First-principles data

* CsK3In6 (I4mm): DFT (r2SCAN) (remark: doubtful: it includes the strain energy of another functional's geometry) formation energy -0.3 eV/atom
* stannite Cu2CdGeSe4 (I-42m), Sb substituting for Ge, 1 in 4: PET-MAD-S 1.6 (machine-learned potential) energy of substitution 1.1 eV
* KInSbH(112̄0) (#160), film thickness 6.8 Å: r²SCAN+D3(BJ) surface formation energy 0.5 J/m²
* ordered Ga₀.₈Al₀.₂P (#160): HSEsol calculated lowest direct band-gap energy E_dir 2.613 eV
* In2GaAlSe6 (C2/c), (001) surface, 5.3 Å film: hybrid DFT (HSE06) surface formation energy 0.1 J/m²
* Mn2IrCo2PtAl2 (P-4m2), Ru substituting for Ir, 1 in 4: PET-OMat-S (machine-learned potential) energy of substitution 0.6 eV
* TiTaMo2Co12 (P-6m2): DFT (r2SCAN) a 5.061 Å, unit-cell parameter c 8.130 Å
* Ti₃PtSe₆ (#148): rev-vdW-DF2 (remark: doubtful: the average over energy may be far from the value at the Fermi level itself, and can even change the other way) average DOS within approximately ±0.4 eV of the Fermi level 0.556 states/eV per atom